Simulation summary

With r2SCAN ΔSCF on r2SCAN+rVV10 geometries, we obtain for an F atom (bonded to C, and to Ru of the surface) of intact adsorbed CH3F on clean Ru(0001) (coverage 0.99 per nm²) (remark: not checked against measurements) a core-level F 1s binding-energy shift (relative to F bonded to C in gaseous CH3F, after adding the adsorbate-free surface's work function) of -1.41 eV, an initial-state part of the F 1s shift (relative to F bonded to C in gaseous CH3F, after adding the adsorbate-free surface's work function) of 1.81 eV and a final-state (screening) part of the F 1s shift (relative to F bonded to C in gaseous CH3F, after adding the adsorbate-free surface's work function) of -3.22 eV.
Calculations on an F atom (bonded to Si of the surface; F-surface Si 1.58 Å) of reacted NF3 (split into FNO (with O from the slab, with no bond to the surface) and 2 × F (on Si)) on dehydrated amorphous SiO2 surface exposing strained silicon atoms and bearing 1.4 free OH groups per square nanometer (coverage 0.69 per nm²) with PBEsol ΔSCF on r2SCAN+rVV10 geometries (remark: not checked against measurements; one small patch, and a learned potential made the glass; the surface is metastable, as it has a lower form; other products may be lower) yield a core-level F 1s binding-energy shift (relative to F bonded to N in gaseous NF3) of -2.30 eV.
Calculations on an F atom (bonded to Cl; one of 2 alike) of intact adsorbed ClF3 on amorphous Al2O3 with 7.2 OH per nm² (coverage 0.90 per nm²) with HSE06 ΔSCF on r2SCAN+rVV10 geometries (remark: not checked against measurements; one small patch, and a learned potential made the glass; the surface is metastable, as it has a lower form; at best metastable, as a reacted form is lower; less sure, as electrons probably drifted into a level that the hole pulls down) yield a core-level F 1s binding-energy shift (relative to F bonded to Cl in gaseous ClF3, 1.71 Å from its heavy neighbour) of -1.33 eV.
Calculations on a pair made of fluorine at an interstitial site and carbon at an interstitial site in diamond cubic elemental silicon (space group Fd-3m) (charge -1, atom: F with 1 Si at 1.67 Å, part of the defect) with PBEsol ΔSCF on r2SCAN geometries (remark: such values missed their lab check, which had only other elements; one k-point can split like atoms by about 0.3 eV) yield a core-level F 1s binding-energy shift (relative to interstitial F at charge +1) of -2.60 eV.
Calculations on an F atom (bonded to C, and to Hf of the surface; one of 2 alike) of intact adsorbed octafluorocyclobutane on hydroxylated m-HfO2(-111) slab with 2.3 singly coordinated and 2.3 bridge-bonded OH groups per nm² of surface (coverage 0.76 per nm²) with PBEsol ΔSCF on r2SCAN+rVV10 geometries (remark: not checked against measurements) yield a core-level F 1s binding-energy shift (relative to F bonded to C in gaseous C4F8) of -0.75 eV.